DFT results

orthorhombic ordered Zr0.5Ti0.5TaN2 in Pmm2, Pb incorporated on the Ti sublattice (Pb_{Ti}), 1 in 4 / DFT (r2SCAN) / lattice constant a 3.048 Å / lattice constant b 5.476 Å / lattice constant c 5.330 Å / mean distance from the doped site to its 6 nearest neighbours 2.456 Å / change in volume per atom 3.979 %
trigonal Ti3TaGa2N2 in P3m1, Sn incorporated on the Ga sublattice (Sn_{Ga}) (next to 6 Ga and 6 Ti), 1 in 8 / DFT (r2SCAN) / lattice constant a 3.007 Å / lattice constant c 13.53 Å / mean distance from the doped site to its 12 nearest neighbours 2.916 Å / change in volume per atom 1.172 %
tetragonal Pb4SnS5 in I4/m / DFT (r2SCAN) / mean electron effective mass 0.15 m_e
ZrAu2Al2, (100) film, about 8 Å thick / DFT (PBEsol) / work function 4.51 eV
double perovskite NaMgLaWO6 in C2/m, Pb incorporated on the Na sublattice (Pb_{Na}), 1 in 4 / DFT (PBEsol) (remark: doubtful: the moment doesn't fit the electron count, so bands are partly filled on this k-mesh) / net spin moment of the cell 0.777 μB / largest spin moment on one atom 0.097 μB
rhombohedral Fe6Co in R-3, (11-20) facet, 5.2 Å film / DFT (LDA) / net magnetic moment 2.50 μB/atom
HfAgZn, (11-20) film, about 9 Å thick, with Au for the outermost Ag / DFT (PBEsol) / mean distance to the nearest neighbour 2.709 Å / height between the outermost atoms 7.109 Å / distance from a replaced site to the nearest atom of the rest of the film 2.714 Å
monoclinic Bi4S2TeSeCl4 in Cm / HSE06+D3 / energy of mixing from Bi2STeCl2 and Bi2SSeCl2 in the P3m1 structure 0.619 meV/atom
monoclinic Sc2VC2 in C2/c, (010) facet, 9.7 Å film / hybrid DFT (HSE06) (remark: doubtful: it includes the strain energy of another functional's geometry) / surface energy 2.26 J/m2
trigonal VPt3S8 in P-3m1, Ta incorporated on the Pt sublattice (Ta_{Pt}) (site 1 of 2), 1 in 9 / r²SCAN+rVV10 / density of states within about 0.4 eV of the Fermi level 0.380 states/eV per atom / spin polarisation near the Fermi level 58.34 % / net spin moment of the cell 3.991 μB / largest spin moment on one atom 1.329 μB
rhombohedral Cd6S5Se in R3, Zn incorporated on the Cd sublattice (Zn_{Cd}) (site 1 of 4), 1 in 12 / r²SCAN+D4 / substitution energy -0.26 eV
cubic Ca8Rh in Fm-3m, (111) facet, 19.1 Å film / HISS / theoretical band gap 0.00 eV
monoclinic Ag2CdSnS2Se2 in C2 / TPSS / theoretical gap between filled and empty levels 0.193 eV
Ta2NbMo8 in C2/m / DFT (PBEsol) / formation energy -0.10 eV/atom
Rb2In2As2O in C2/m / DFT (r2SCAN) / mean distance from In to its nearest neighbour 2.092 Å
WTiSi2C4 in P3m1, (11-20) surface, 6.3 Å film / HSE12s / theoretical band gap 0.45 eV